Compound, Symmetry, Case, Functional, Remark, Principal ¹⁷O hyperfine value (smallest in size) [MHz], Principal ¹⁷O hyperfine value (middle in size) [MHz], Principal ¹⁷O hyperfine value (largest in size) [MHz], Core-polarization part of the isotropic ¹⁷O hyperfine coupling [MHz]
HfZrO4, Pc, "W on Hf's site next to a vacancy of O, polar orthorhombic phase, Hf and Zr in alternate (001) planes, charge -1, spin 1/2, on the O site with 1 Hf and 2 Zr at a mean 2.11 Å, about C1 symmetry, nucleus: O with 1 Hf at 2.06 Å, 1 W at 2.06 Å and 1 Zr at 2.26 Å, 2.06 Å from the atom with the most spin", hybrid DFT (HSE06), this charge is never the stable one; the ground state is unsure, 4.32, 5.13, -15.5, 3.42